Computed values

When AgSe (space group C2/m, monoclinic) is calculated with rVV10, the mean density of states in a window of roughly ±0.4 eV centred on EF is 0.436 states/eV per atom and the highest zone-center phonon frequency of the computed cell is 191.7 1/cm.
When TiIrAl (space group P6̄2m, hexagonal) is calculated with MACE-MPA-0 (machine-learned potential), the enthalpy of formation is -0.87 eV atom⁻¹.
We ran DFT (r2SCAN) on B2 BaTe (at a pressure of 6 GPa) (remark: without LO-TO splitting) and found that its maximum zone-center phonon frequency (no LO-TO splitting) is 100 1/cm.
When Mo₃N₂ (space group R3̄m, rhombohedral) is calculated with DFT (r2SCAN), the lattice parameter a is 2.851 Å, the c lattice constant is 23.88 Å, the density ρ is 9.363 g/cm³ and the avg. NN distance rNN is 2.146 Å.